First-principles data

When ordered Al0.5Ga0.5 (#187) is calculated with GGA-PBEsol, the resistivity times mean free path, ρλ (along c) is 4.345 10⁻¹⁶ Ω m².

When AgZnVSO3 (#1) is calculated with r2SCANh, the theoretical band gap is 2.52 eV.

When ordered Hf0.2Zr0.8 (#71) is calculated with HSE, the volume is 23.0 Å³ per atom.

We ran GW (G0W0@r2SCAN) on Te4As3PSe2 (#8) and found that its theoretical band gap is 0.68 eV.

We ran DD-RSH-CAM on ordered HfRhAs0.5P0.5 (#115) and found that its theoretical band gap is 1.17 eV.

When Ba2SH2 (#139) is calculated with GGA-PBEsol, the lowest optical phonon at the zone centre (negative if imaginary) is 69.68 cm⁻¹, the mean electronic relative permittivity is 5.177, the long-wavelength refractive index (mean over directions) is 2.275 and the birefringence (extraordinary less ordinary index) is 0.026.

We ran GGA-PBEsol on In2Ga2N3Sb (R3m) (at 16 GPa) (remark: without LO-TO splitting) and found that its highest zone-center phonon frequency is 696 cm⁻¹.

When LaCoAl5 (#123) (under 4.5 GPa) is calculated with GGA-PBEsol, the volume is 17.3 Å³ per atom.

We ran SCAN+rVV10 on Cs2InBiCl6 (Fm-3m) and found that its volume is 35.0 Å³ per atom.

When YCu2Ga2 (#139) is calculated with r²SCAN (remark: without LO-TO splitting), the highest zone-center phonon frequency is 242 cm⁻¹.

We ran GGA-PBEsol on Pt2CdCu (#123) and found that its volume is 14.9 Å³ per atom.

We ran DFT-LDA on ordered K0.5Rb0.5ClF (#63) and found that its mean electron effective mass is 1.28 electron masses.

When NaGaSe2O8 (#12) (with the lattice vectors of AgGaSe2O8) is calculated with HSE, the theoretical band gap is 4.86 eV.

When CuAgB2S2Se2 (#5) (biaxial ε_∥ = -1.6%, (010) plane) is calculated with GGA-PBEsol, the static dielectric constant is 10.7.

We ran PET-OMAD-S (machine-learned potential) on HfZrN2O (I4mm) (remark: without LO-TO splitting) and found that its highest zone-center phonon frequency is 761 cm⁻¹.

We ran GGA-PBEsol on Sc2Ni4BCSi2 (Amm2) and found that its lowest optical phonon at the zone centre (negative if imaginary) is 126.1 cm⁻¹.

When TiGaAl2 (I4/mmm) is calculated with r²SCAN, the density of states within about 0.2 eV of the Fermi level is 0.370 states/eV per atom, the mean Fermi velocity is 5.602 10⁵ m/s, the Drude plasma energy (mean over directions) is 4.609 eV, the Drude plasma energy (in the basal plane) is 4.787 eV, the Drude plasma energy (along c) is 4.229 eV and the resistivity times mean free path, ρλ (mean over directions) is 14.07 10⁻¹⁶ Ω m².

We ran DFT-LDA on K2PdH6 (#225) and found that its lowest optical phonon at the zone centre (negative if imaginary) is 124.1 cm⁻¹, its mean electronic relative permittivity is 3.126, its long-wavelength refractive index (mean over directions) is 1.768 and its birefringence (extraordinary less ordinary index) is 0.000.

We ran HSE on LiO2 (#71) (remark: doubtful) and found that its theoretical smallest direct gap is 1.865 eV.

When CaPdBi2O6 (#146) is calculated with HSE, the theoretical band gap is 2.31 eV.

We ran GGA-PBEsol on L12 AuPd3 and found that its volume is 15.1 Å³ per atom.

When TaCuAl (P4/nmm) is calculated with r²SCAN, the resistivity times mean free path, ρλ (along c) is 25.64 10⁻¹⁶ Ω m².

When YWO4 (#65) is calculated with GGA-PBEsol (remark: without LO-TO splitting), the highest zone-center phonon frequency is 795 cm⁻¹.

When TiPtGe (#186) is calculated with GGA-PBEsol, the elastic constant C33 is 169.3 GPa, the elastic constant C44 is 56.20 GPa, the Drude plasma energy (in the basal plane) is 2.366 eV, the resistivity times mean free path, ρλ (mean over directions) is 32.37 10⁻¹⁶ Ω m², the resistivity times mean free path, ρλ (in the basal plane) is 35.83 10⁻¹⁶ Ω m² and the resistivity times mean free path, ρλ (along c) is 27.13 10⁻¹⁶ Ω m².

When Sr3As2 (#164) is calculated with PET-OMAD-S (machine-learned potential), the formation energy is -1.11 eV per atom. Measurements on Sr3As2 (phase not stated) find a formation enthalpy of -147.3 kcal/mol, or -1.278 eV/atom (298 K).

When Sc3RbCu2O6 (#12) is calculated with DFT-LDA, the mean electron effective mass is 0.67 electron masses.

When Lu2N (#164) is calculated with GGA-PBEsol, the volume is 18.3 Å³ per atom.

When chalcopyrite ZnGeAs2 is calculated with SevenNet-0 (machine-learned potential), the lowest optical phonon at the zone centre (negative if imaginary) is 67.35 cm⁻¹.

When Rb2MgSnSe4 (#82) is calculated with PET-OMAD-S (machine-learned potential) (remark: doubtful: the cell is unstable against strain in DFT), the elastic constant C11 is 49.88 GPa, the elastic constant C12 is 18.83 GPa, the elastic constant C13 is 13.76 GPa, the elastic constant C33 is 18.50 GPa and the elastic constant C44 is 7.64 GPa.

When KCuCdS2 (#67) is calculated with DD-r2SCANH, the theoretical band gap is 3.74 eV.

When Sb4Al4P3As5 (Cm) is calculated with r²SCAN, the density is 4.138 g/cm³, the mean distance to the nearest neighbour is 2.466 Å, the lattice constant a is 13.23 Å, the lattice constant b is 3.946 Å, the lattice constant c is 17.26 Å and the β of the conventional cell is 108.8 °.

We ran AM05 on CdZnGe (#63) (remark: doubtful: the cell's symmetry or starting geometry may have kept it from a lower structure) and found that its density of states within about 0.2 eV of the Fermi level is 0.360 states/eV per atom.